Simulation summary

Ga₅N₃As₂ (R3m, rhombohedral) / SG4 (remark: doubtful: it includes the strain energy of another functional's geometry) / energy of formation -0.10 eV per atom
strontium selenide (SrSe) (Pm-3m, cubic), keeping the BaSe lattice / DD-RSH-CAM / theoretical smallest direct gap 2.500 eV [experiment: unstrained SrSe (NaCl type, Fm-3m): smallest direct gap = 4.47 eV (single crystal, 2 K, direct gap at X point)]